Simulation summary

formula & space group & system & functional & result \\
\hline
tetragonal RhCo$_5$Al$_6$ & #123 & Al-site Zn (site 1 of 3), 1 in every 24 substituted & PBEsol & density of states N(E) averaged over approximately E$_F$ ± 0.4 eV 0.436 states/eV per atom \\
monoclinic SnGe$_4$C & #8 & Ge-site In (next to 1 C), 12.5% In doping & r2SCAN & density of states N(E) averaged over approximately E$_F$ ± 0.4 eV 0.159 states/eV per atom \\
monoclinic ZrTi$_3$Pt$_4$Si$_4$ & #6 & neutral Zr-on-Pt antisite defect (site 2 of 4), 24 atoms/cell & r2SCAN & density of states N(E) averaged over approximately E$_F$ ± 0.4 eV 0.479 states/eV per atom \\
corundum-type In2O3 & R-3c & (11-20) surface, 11.0 Å film & r2SCAN & E$_{surf}$ 1.52 J m-2 \\